DFT results

We ran DD-PBE0 on HSE06 geometries on the H–Ta complex (H_i–Ta_Hf) in ferroelectric orthorhombic hafnium(IV) oxide (charge -1, spin 1/2, about C1 symmetry, nucleus: Ta with 1 H at 1.82 Å and 7 O at 2.02 to 2.73 Å, part of the defect and with the most spin) (remark: the electron may be partly the host's own) and found that its atomic spin population (Voronoi partitioning) is 0.663 electrons.
We ran DD-PBE0 on HSE06 geometries on the vacancy–Mg complex (v_P–Mg_Ga) in zinc blende gallium monophosphide in #216 (charge +1, spin 1/2, about C3v symmetry, nucleus: P with 4 Ga at 2.36 Å, 5.77 Å from the atom with the most spin, mean of 6 alike) (remark: this charge is never the stable one) and found that its atomic spin population (Voronoi partitioning) is 0.004 electrons.
We ran hybrid DFT (HSE06) on the Zn–F complex (Zn_Ga–F_N) in wurtzite gallium mononitride (charge 0, spin 1/2, about C1 symmetry, nucleus: F with 2 Ga at 1.98 to 1.99 Å and 1 Zn at 2.20 Å, part of the defect, 2.64 Å from the atom with the most spin) (remark: this charge is never the stable one) and found that its atomic spin population (Voronoi partitioning) is 0.129 electrons, its s-projected spin magnetization within the atom's PAW sphere is 0.013 electrons and its l = 1 component of the spin population in the atom's PAW sphere is 0.032 electrons.
When the O–N complex (O_i–N_Ge) in diamond-cubic germanium (at the measured lattice, charge 0, spin 1/2, about C1 symmetry, nucleus: Ge with 3 Ge at 2.45 Å, with the most spin) is calculated with PBEsol on HSE06 geometries, the atomic spin population (Voronoi partitioning) is 0.329 electrons.
When the Y–Si complex (Y_La–Si_La) in hexagonal lanthanum sesquioxide (charge 0, spin 1/2, about Cs symmetry, nucleus: La with 7 O at 2.35 to 2.76 Å, 3.98 Å from the atom with the most spin, mean of 2 alike) is calculated with r2SCAN on HSE06 geometries (remark: this charge is never the stable one), the atomic spin population (Voronoi partitioning) is 0.008 electrons.
When the W–Sr complex (W_Hf–Sr_Hf) in ordered Hf0.5Zr0.5O2 in #7 (polar orthorhombic phase, Hf and Zr in alternate (001) planes, charge -2, spin 1, about C1 symmetry, nucleus: Hf with 7 O at 2.04 to 2.25 Å, 3.49 Å from the atom with the most spin) is calculated with DD-PBE0 on HSE06 geometries, the atomic spin population (Voronoi partitioning) is 0.004 electrons.
When the Mg–B complex (Mg_Si–B_Si) in 4H-carborundum in #186 (4H polytype, charge -1, spin 1, on the quasi-cubic site of Si and the quasi-cubic site of Si, about C1 symmetry, nucleus: C with 3 Si at 1.85 to 1.86 Å and 1 Mg at 2.16 Å, 3.53 Å from the atom with the most spin) is calculated with r2SCAN on HSE06 geometries (remark: the ground state is unsure), the atomic spin population (Voronoi partitioning) is 0.466 electrons.
We ran hybrid DFT (HSE06) on Al on Sn's site next to In on Sn's site in rutile SnO2 in P42/mnm (charge -1, spin 1/2, about Cs symmetry, nucleus: Sn with 6 O at 2.06 to 2.10 Å, 3.56 Å from the atom with the most spin) and found that its atomic spin population (Voronoi partitioning) is -0.001 electrons.